DFT results

When a (11-20)-oriented surface of intermetallic BaCu2In (R-3m) (d_slab = 6.7 Å) is calculated with GGA-PBEsol, the work function is 3.3 eV.
We ran PET-MAD-S 1.6 (machine-learned potential) on a neutral Se antisite on the Te site (site 1 of 2) in ordered In0.25Ga0.75Te0.25Se0.75 (P1) (32-atom cell, chemical potentials of the pure elements) (remark: doubtful: it includes the strain energy of another functional's geometry) and found that its formation energy E_f is -0.5 eV.
We ran GGA-PBEsol on a neutral Si vacancy (site 1 of 7) in Sn3Si7 (Imm2) (30-atom cell) and found that its density of states N(E) averaged over approximately E_F ± 0.4 eV is 0.219 states/eV per atom.
We ran r2SCAN-L on barium niobium oxide (Ba3Nb4O12) (Im-3m) (remark: doubtful) and found that its density of states N(E) averaged over approximately E_F ± 0.4 eV is 0.186 states/eV per atom.
We ran r²SCAN on the (110) surface of Li2CaI4 (C2/m) (8.6 Å film) and found that its ionization potential is 6.8 eV.
We ran LDA on intermetallic Ca3Mg4 (P6_3/m) and found that its density of states N(E) averaged over approximately E_F ± 0.4 eV is 0.765 states/eV per atom.
We ran HSE03 on a (100)-oriented surface of iron palladium antimonide (Fe2Pd8Sb) (C2/m) (d_slab = 13.3 Å) (remark: doubtful: it includes the strain energy of another functional's geometry) and found that its surface energy γ is 1.6 J/m^2.
We ran HSE12s on CsTlF2 (C2/m) and found that its calculated band gap is 4.8 eV.
When neutral H at an interstitial site in potassium sodium copper phosphide (KNa2Cu3P2) (R-3m) (32-atom cell, chemical potentials of the pure elements) is calculated with LDA (remark: doubtful: it includes the strain energy of another functional's geometry), the formation energy E_f is 0.4 eV.
We ran r2SCAN+SOC on a (110)-oriented surface of HfZrCSi (P4/mmm) (d_slab = 5.0 Å) (remark: doubtful) and found that its work function is 4.8 eV.
We ran r²SCAN on a neutral Ni monovacancy (site 2 of 2) in intermetallic HfTaNi6 (P-6m2) (cell size N_atoms = 24) and found that its mean outward relaxation of the nearest neighbours around the defect is -0.012 Å and its largest host-atom relaxation distance is 0.111 Å.
We ran HSE on RbMgCrF6 (P312) and found that its calculated largest gap near E_F is 5.952 eV, its calculated occupied-unoccupied gap is 5.952 eV and its largest atomic spin magnetic moment is 2.586 μB.
We ran GGA-PBEsol on a Fe-for-Rh substitution in barium rhodium boride (BaRh3B2) (P6/mmm) (1 out of 18) and found that its substitution energy E_sub is 1.2 eV.
When a Mg-for-Cu substitution in copper chromium gallium oxide (Cu2CrGaO4) (C2/m) (1 out of 8) is calculated with r2SCAN+rVV10, the total spin magnetic moment of the cell is 0.969 μB and the largest atomic spin magnetic moment is 2.577 μB.
When a Se-for-Br substitution (next to 6 K) in cesium potassium bromide (CsK2Br3) (P-3m1) (1 out of 12) is calculated with mTASK, the total spin magnetic moment of the cell is 1 μB.
When a (11-20)-oriented surface of CaMg2AsSb (P3m1) (d_slab = 13.5 Å) is calculated with GGA-PBEsol, the ionization potential is 4.3 eV.